Calculations on CsAlTe2 (space group C2/c) with HSE06 yield a theoretical Eg^dir of 3.09 eV.
Calculations on O₆PbPoRa₂ (space group C2/m, no. 12) with HSE06 yield a theoretical Eg^dir of 1.98 eV, a crystal density of 9.60 g cm⁻³ and an energy relative to the most stable decomposition products of -12 meV/atom.
Calculations on BiS₆Y₃ (space group Pm, no. 6) with HSE06 yield a theoretical Eg^dir of 2.63 eV.
Calculations on Rb2GeCl4 (space group I4/mmm) with HSE06 yield a theoretical Eg^dir of 2.12 eV.
With r2SCAN, we obtain for ThO(CN2) (space group P21/m) a theoretical Eg^dir of 3.11 eV.
Calculations on Mn2O3 (space group P21/c) with r2SCAN yield a theoretical Eg^dir of 1.02 eV. When Mn2O3 (ζ, perovskite, P-1) is measured, the band gap is 0.45 eV (direct).
With HSE06, we obtain for CaTaO₂N (calcium tantalum oxynitride) (space group I2₁2₁2₁, no. 24) a theoretical Eg^dir of 2.43 eV, a crystal density of 7.22 g cm⁻³ and an energy relative to the most stable decomposition products of 28 meV/atom. Measurements on CaTaO2N (Pnma) find an optical gap of 2.4 eV (powder, diffuse reflectance onset).
With HSE06, we obtain for ordered Hg₀.₅Cd₀.₅P₂N₄ (space group P4̄, no. 81) a theoretical Eg^dir of 4.41 eV.
Calculations on CsPt₂Te₃ (space group R3̄m, no. 166) with HSE06 yield a theoretical Eg^dir of 1.11 eV.
Calculations on As₂K₂NaTl (space group Ibam, no. 72) with PBE yield a theoretical Eg^dir of 0.25 eV.
With PBE, we obtain for HfW₂O₈ (hafnium tungstate) (space group P3̄m1, no. 164) a theoretical Eg^dir of 3.77 eV.
With HSE06, we obtain for KNaO (space group P-43m) a theoretical Eg^dir of 3.31 eV, a crystal density of 2.43 g cm⁻³ and an energy relative to the most stable decomposition products of 60 meV/atom.
Calculations on NaSbO₃ (sodium antimonate) (space group C2/m, no. 12) with optB86b-vdW yield a theoretical Eg^dir of 2.67 eV. Experimentally, NaSbO3 (ilmenite, R-3) has a band gap of 3.6 eV.
Calculations on YbCoH3 (space group Pm-3m) with r2SCAN yield a theoretical Eg^dir of 0.30 eV.
Calculations on Br₂SeTh (space group C2/m, no. 12) with HSE06 yield a theoretical Eg^dir of 2.77 eV.
Calculations on BaF₅ISn₂ (space group Pmma, no. 51) with HSE06 yield a theoretical Eg^dir of 3.32 eV.